First-principles data

[r2SCAN meta-GGA] Co12NbTaW2 in P3m1, neutral vacancy on the Co sublattice (next to 8 Co, 2 Nb, 1 Ta and 1 W), 48-site supercell: spin polarization around the Fermi energy = -20.45 %, largest on-site spin moment = 1.015 μB